DFT results

tetragonal Ba2Bi2OSe4 in P4/mmm; r²SCAN; energy of formation: -1.25 eV/atom
tetragonal vanadium aluminum carbide V4AlC4 in I4/m, (110) slab; GGA-PBEsol; work function: 4.39 eV
tetragonal Ti-V-Al compound Ti2VAl in P42/mmc; r²SCAN; density: 4.51 g/cm³; energy above competing phases: 82 meV/atom; cohesive energy: 4.62 eV/atom; states at Fermi level: 1.07 per eV per atom
rhombohedral Sn2SiO4 in R-3; r²SCAN+rVV10; density: 4.61 g/cm³; energy above competing phases: 168 meV/atom; cohesive energy: 5.28 eV/atom
hexagonal FeGe in P6/mmm; r²SCAN; energy of formation: 0.01 eV/atom
BiScSnO5 in P21/c; r²SCAN+rVV10; calculated least direct gap: 3.55 eV
WCo2B in Pnma; a learned potential, on a structure that the potential relaxed and DFT didn't; volume by a learned potential, on a structure that it relaxed and DFT didn't: 10.16 Å³ per atom; formation energy by a learned potential, on a structure that it relaxed and DFT didn't: -0.203 eV per atom; energy above rivals by a learned potential, on a structure that it relaxed and DFT didn't: 81 meV per atom
monoclinic lanthanum copper arsenide La5Cu2As in P21/c, non-spin-polarized; r²SCAN; volume: 28.4 Å³/atom